Simulation summary

Q: What does r2SCAN-D4/SMD//B3LYP-D4 with no outer waters and a literature proton hydration energy give for the aqueous equilibrium [Y(NH2OH)(H2O)7]³⁺ ⇌ [Y(NH2O)(H2O)6]²⁺ + H2O + H⁺ (ligand, in any protonation state: hydroxylamine) (remark: the same calculation in ωB97M-V/SMD missed its lab check; the method's mean absolute error on like measurements is 4.0 log units)?
A: The pKa at 25 °C is 5.6.

Task: estimate the LC-ωPBE-D3(BJ)/SMD//B3LYP-D4 with no outer waters and a literature proton hydration energy result for the aqueous-phase conversion of [Ru(H2PO4)2(H2O)4]⁺ to [Ru(H2PO4)2(OH)(H2O)3] with release of H⁺ (ligand, in any protonation state: phosphate) (remark: the same calculation in ωB97M-V/SMD missed its lab check; the method's mean absolute error on like measurements is 4.1 log units).
Answer: pKa at 25 °C 2.4

Task: estimate the ωB97M-V/SMD//B3LYP-D4 with 12 explicit outer waters result for the reaction [Hg(C3H4N2)(H2O)5]²⁺ ⇌ [Hg(C3H4N2)(OH)(H2O)2]⁺ + 2 H2O + H⁺ in aqueous solution (ligand, in any protonation state: imidazole) (remark: this method missed its lab check; the method's mean absolute error on like measurements is 1.6 log units).
Answer: pKa at 25 °C 3.7 and standard Gibbs energy of reaction at 25 °C 21.1 kJ/mol

Task: estimate the r2SCAN-D4/SMD//B3LYP-D4 with no outer waters and a literature proton hydration energy result for H⁺ release from [Cd(C2H8N2)(H2O)4]²⁺ yielding [Cd(C2H8N2)(OH)(H2O)2]⁺ + H2O in water (ligand, in any protonation state: ethylenediamine) (remark: the same calculation in ωB97M-V/SMD missed its lab check; the method's mean absolute error on like measurements is 4.0 log units).
Answer: pKa at 25 °C 10.7

Task: estimate the PBE0-D3(BJ)/SMD//B3LYP-D4 with 12 explicit outer waters result for the aqueous equilibrium [Fe(C10H12N2O8)(H2O)]⁻ ⇌ [Fe(C10H12N2O8)(OH)]²⁻ + H⁺ (ligand, in any protonation state: ethylenediaminetetraacetate) (remark: the same calculation in ωB97M-V/SMD missed its lab check; the method's mean absolute error on like measurements is 2.2 log units).
Answer: pKa at 25 °C 9.6

Task: estimate the LC-ωPBE-D3(BJ)/SMD//B3LYP-D4 with no outer waters and a literature proton hydration energy result for the aqueous equilibrium [Au(C2H8N2)(H2O)2]³⁺ ⇌ [Au(C2H8N2)(OH)(H2O)]²⁺ + H⁺ (ligand, in any protonation state: ethylenediamine) (remark: the same calculation in ωB97M-V/SMD missed its lab check; the method's mean absolute error on like measurements is 4.1 log units).
Answer: pKa at 25 °C -8.7

Task: estimate the PBE0-D3(BJ)/SMD//B3LYP-D4 with 12 explicit outer waters result for the protolytic equilibrium [Ag(NO3)(H2O)3] ⇌ H⁺ + [Ag(NO3)(OH)(H2O)]⁻ + H2O in aqueous medium (ligand, in any protonation state: nitrate) (remark: the same calculation in ωB97M-V/SMD missed its lab check; the method's mean absolute error on like measurements is 2.2 log units).
Answer: pKa at 25 °C 11.5

Q: What does PBE0-D3(BJ)/SMD//B3LYP-D4 with 12 explicit outer waters give for the protolytic equilibrium [FeCl3(H2O)3] ⇌ H⁺ + [FeCl3(OH)(H2O)]⁻ + H2O in aqueous medium (remark: the same calculation in ωB97M-V/SMD missed its lab check; the method's mean absolute error on like measurements is 2.2 log units)?
A: The pKa at 25 °C is 4.1.